{"formula": "Al₂Au₂SeS₃", "sg": "P1", "xc": "r²SCAN", "formation energy [eV per atom]": -0.8}
{"formula": "YAgSeS", "sg": "Cm", "xc": "MVS", "mean electron effective mass [electron masses]": 0.80}
{"formula": "ordered K₀.₇₅Rb₀.₂₅Br", "sg": "Cmmm", "xc": "PET-MAD-S 1.6+D3(BJ) (machine-learned potential)", "volume [Å³ per atom]": 36}
{"formula": "Ga₂SiSe", "sg": "I4̄2d", "case": "-0.5% biaxial strain in the (100) plane", "xc": "r²SCAN", "static dielectric constant": 14}
{"formula": "Hf2TiNbGe2", "sg": "P-4m2", "xc": "BEEF-vdW", "density of states within about 0.2 eV of the Fermi level [states/eV per atom]": 0.569}
{"formula": "Sr₂OPo", "sg": "P4/nmm", "xc": "PET-MAD-S 1.6 (machine-learned potential)", "remark": "without LO-TO splitting", "highest zone-center phonon frequency [cm⁻¹]": 392}
{"formula": "CdZn3Pb2O8", "sg": "R-3m", "xc": "PET-OMAD-S (machine-learned potential)", "lowest optical phonon at the zone centre (negative if imaginary) [cm⁻¹]": 78.57}
{"formula": "Sr₃Se₂Te", "sg": "P3̄m1", "xc": "SOGGA", "hole mass (harmonic mean over directions) [m_e]": 0.406, "shear modulus (Hill average) [GPa]": 26.47, "Young's modulus (Hill average) [GPa]": 65.67, "elastic constant C11 [GPa]": 75.11, "elastic constant C12 [GPa]": 21.38}
{"formula": "PtV", "sg": "P4/mmm", "xc": "RPA@r2SCAN", "formation energy [eV per atom]": -0.6}
{"formula": "AlTlS₂", "sg": "C2/c", "xc": "LDA", "remark": "doubtful: it relaxed to a cell whose proportions differ from the given one's by over 8%", "formation energy [eV per atom]": -1.0}
{"formula": "TiZrNi₂O₆", "sg": "R3", "xc": "GGA-PBEsol", "bulk modulus [GPa]": 184}
{"formula": "SnBrI3", "sg": "P21", "xc": "HSE06+D3(BJ)", "volume [Å³ per atom]": 42}
{"formula": "Mg2ThS4", "sg": "Cmmm", "xc": "SevenNet-l3i5 (machine-learned potential)", "bulk modulus [GPa]": 48}
{"formula": "Sr₂Ba₃N₂S₂", "sg": "Cm", "xc": "GGA-PBEsol", "remark": "doubtful", "mean electronic relative permittivity": 6.505, "long-wavelength refractive index (mean over directions)": 2.550}
{"formula": "RbBeSb", "sg": "P-6m2", "xc": "HSE06", "calculated smallest direct gap [eV]": 1.542, "hole mass (harmonic mean over directions) [m_e]": 0.301}
{"formula": "SnPb₂Ba₃S₆", "sg": "C2", "xc": "WC", "mean electron effective mass [electron masses]": 0.37}
{"formula": "YLaSiSe", "sg": "R3m", "xc": "HSE06", "calculated band gap [eV]": 0.0}
{"formula": "PNO", "sg": "I212121", "case": "+2% biaxial strain in the (010) plane, other dimensions held", "xc": "GGA-PBEsol", "lowest optical phonon at the zone centre (negative if imaginary) [cm⁻¹]": 196.6}
{"formula": "half-Heusler MgNaP", "sg": "F4̄3m", "xc": "LDA", "calculated smallest direct gap [eV]": 1.646}
{"formula": "Ge₄RuP₄", "sg": "P1", "xc": "vdW-DF2", "hole mass (harmonic mean over directions) [m_e]": 1.099}
{"formula": "ZrLi₂Cs₂Se₄", "sg": "C222", "xc": "GGA-PBEsol", "hole mass (harmonic mean over directions) [m_e]": 0.990, "shear modulus (Hill average) [GPa]": 10.81, "Young's modulus (Hill average) [GPa]": 26.71, "Poisson's ratio (Hill average)": 0.235, "longitudinal speed of sound in a polycrystal [km/s]": 2.757, "transverse speed of sound in a polycrystal [km/s]": 1.621}
{"formula": "Ta₂SbAsO₁₀", "sg": "P4̄", "xc": "GGA-PBEsol", "volume [Å³ per atom]": 13}
{"formula": "ScAgSi", "sg": "P-6m2", "xc": "HSE06", "elastic constant C13 [GPa]": 67.50, "elastic constant C33 [GPa]": 119.5, "elastic constant C44 [GPa]": 65.31, "Poisson's ratio (Hill average)": 0.261, "longitudinal speed of sound in a polycrystal [km/s]": 5.663, "transverse speed of sound in a polycrystal [km/s]": 3.220}
{"formula": "Ge4SSeTe2", "sg": "R3m", "xc": "GGA-PBEsol", "remark": "doubtful: it relaxed to a cell whose proportions differ from the given one's by over 8%", "calculated smallest direct gap [eV]": 0.106}